Q: What does r2SCAN+rVV10 shifted to the HSE06 gap give for Rb2NpI2Cl4 in C2/m?
A: The E_onset (direct absorption, α = 1/μm) is 3.10 eV, the theoretical optical absorption onset relative to E_g is 0.17 eV, the E_onset (direct absorption, α = 10/μm) is 3.83 eV, the α at 589 nm (direct transitions only) is 0.00 per μm and the photovoltaic efficiency limit of a 0.5 μm film from direct optical transitions is 2.7 %.

Q: What does r2SCAN meta-GGA give for ScTaNi2Sn2 in Pmn21, #31?
A: The mean atomic volume is 18.2 Å³/atom.

Task: estimate the r2SCAN+rVV10 result for PON9 in P21/c.
Answer: theoretical direct gap E_g^dir 4.38 eV

Task: estimate the r2SCAN meta-GGA result for CaCu2Sb2 in P4/nmm, #129.
Answer: small-sphere absorption in water over the 400–700 nm range 11 μm²/μm³ and small-sphere absorption in water over the 700–1350 nm range 8.9 μm²/μm³

Q: What does r2SCAN+rVV10 give for LaGeSb in Cmcm, #63?
A: The mean atomic volume is 27.0 Å³/atom.

Task: estimate the r2SCAN meta-GGA result for Sc2TaRu3 in Cmmm, #65.
Answer: shortest Ta–Ru distance 2.69 angstrom and shortest Sc–Ru distance 2.72 angstrom

Task: estimate the r2SCAN+rVV10 result for Rb6At2Cl3 in C2/m.
Answer: shortest Rb–Cl distance 3.30 angstrom and shortest Rb–At distance 3.66 angstrom

Q: What does r2SCAN shifted to the HSE06 gap give for K7Ta(SO4)6 in R-3?
A: The refractive index at 589 nm (E ⊥ c) is 1.57 and the refractive index at 589 nm for light polarized along c is 1.58.

Task: estimate the r2SCAN meta-GGA result for CaAu2In4 in Cmmm, #65.
Answer: Au 5d electron count per atom (filled states) 9.7, E_F-referenced center of mass of the occupied Au 5d partial DOS -4.84 eV, In 5s electron count per atom (filled states) 1.2, E_F-referenced center of mass of the occupied In 5s partial DOS -5.25 eV, In 5p electron count per atom (filled states) 2.1 and E_F-referenced center of mass of the occupied In 5p partial DOS -3.68 eV

Task: estimate the r2SCAN meta-GGA result for La4ON3 in Pm-3m, #221.
Answer: small-sphere absorption in water over the 400–700 nm range 10 μm²/μm³ and small-sphere absorption in water over the 700–1350 nm range 23 μm²/μm³

Q: What does r2SCAN+rVV10 give for NaBaSeF in P4/nmm, #129?
A: The m_e* (∥ ab) is 0.35 mₑ and the electron mass parallel to the c-axis is 0.46 mₑ.

Q: What does r2SCAN meta-GGA give for CaPd3B in P21/m, #11?
A: The L* is 76, the CIELAB a* is 0.00, the CIELAB b* is 0.00 and the CIELAB chroma is 0.00.